Calculated properties

compound; case; theory; remark; result
β-Si3N4(0001) with 6.0 NH2 and 6.0 NH per nm²; reaction N-H* + SiHMe3 → N-SiMe3* + H2 (first ligand exchange), 1.50 nm² cell; transition-state theory on HSE06-D3(BJ)//r²SCAN+rVV10 with a ωB97M-V cluster correction; r2SCAN+rVV10 missed its lab check on barriers; "common logarithm of the reaction rate in s⁻¹ per open site under 1 Torr of reactant gas at 100 °C -18.9; common logarithm of the reaction rate in s⁻¹ per open site under 1 Torr of reactant gas at 200 °C -14.9; common logarithm of the reaction rate in s⁻¹ per open site under 1 Torr of reactant gas at 300 °C -12.2; common logarithm of the reaction rate in s⁻¹ per open site under 1 Torr of reactant gas at 400 °C -10.4; lg(k/s⁻¹) for passage over the barrier from the adsorbed state at 100 °C -12.0; lg(k/s⁻¹) for passage over the barrier from the adsorbed state at 200 °C -7.1"
a-InZnO (In:Zn = 1:1); "In atom (bonded to 5 O; to 4 O without the defect; 2.53 Å from the defect) at an O vacancy holding two H (charge +2; as one H on metal and a hydroxyl; the missing O was bonded to 3 In; nearest metals In at 1.9 Å, In at 2.3 Å, In at 2.7 Å, Zn at 3.3 Å and Zn at 3.4 Å)"; HSE06 on r²SCAN geometries; "such values missed their lab check, which had only other elements; a learned potential made the glass; includes a lasting rearrangement of the glass"; indium-115 quadrupolar coupling C_Q -288 MHz